| Crystal | Symmetry | Case | Method | Remark | Result |
|---|---|---|---|---|---|
| CS$_{14}$ | R$\bar{3}$m, No. 166 | 1.5 GPa | TASK | - | harmonic mean of the directional hole effective masses 1.891 mₑ |
| Cd$_{4}$ZnS$_{3}$Te$_{2}$ | Cm, No. 8 | - | r2SCAN | - | electron band mass 0.12 mₑ |
| NaAgSe | Cmme | - | r2SCAN | doubtful: it relaxed to a cell whose proportions differ from the given one's by over 8% | shear modulus (VRH average) 4.27 GPa; VRH-averaged elastic modulus E 12.14 GPa; VRH Poisson's ratio 0.423; longitudinal sound speed in the polycrystalline material 2.731 km s⁻¹; transverse wave speed c$_{T}$ in a polycrystalline solid 1.000 km s⁻¹ |
| Cu$_{2}$Al$_{2}$SeTe$_{3}$ | C2, No. 5 | - | r2SCAN | - | electron band mass 0.17 mₑ |